1. gas-phase dissociation ScH(NMe2)2 → Sc(NMe2)2 + H: B2GP-PLYP-D3(BJ)//ωB97X-D3(BJ) (remark: not checked against measurements) bond dissociation energy at 0 K 3.13 eV
2. the gas-phase dissociation InCl2(iPr-amd) → InCl(iPr-amd) + Cl, iPr-amd: N,N'-diisopropylacetamidinato: ωB97M-V//ωB97X-D3(BJ) (remark: not checked against measurements) bond dissociation energy at 0 K 4.11 eV
3. reaction WF5(OH)(g) → WF5(g) + OH(g): CCSD(T)//ωB97X-D3(BJ) (remark: not checked against measurements) bond dissociation energy at 0 K 4.12 eV
4. gas-phase dissociation BMe2(OSiMe3) → BMe2 + OSiMe3: CCSD(T)//ωB97X-D3(BJ) (remark: not checked against measurements) bond dissociation energy at 0 K 6.51 eV
5. gas-phase dissociation NiCl2(NHMe2) → NiCl2 + HNMe2: CCSD(T)//ωB97X-D3(BJ) (remark: not checked against measurements) bond dissociation energy at 0 K 1.57 eV
6. the gas-phase dissociation TeMe(NiPr2) → TeMe + NiPr2: r2SCAN-D4//ωB97X-D3(BJ) (remark: not checked against measurements) bond dissociation energy at 0 K 1.44 eV
7. gas-phase dissociation GeH3(OSiMe3) → GeH2(OSiMe3) + H: CCSD(T)//ωB97X-D3(BJ) (remark: not checked against measurements) bond dissociation energy at 0 K 3.57 eV
8. gas-phase dissociation Ru(CO)(tBu-dad) → Ru(tBu-dad) + CO, tBu-dad: 1,4-di-tert-butyl-1,4-diazabutadiene: ωB97M-V//ωB97X-D3(BJ) (remark: not checked against measurements; far from the other functionals; a ground state's spin is unsure) bond dissociation energy at 0 K 2.05 eV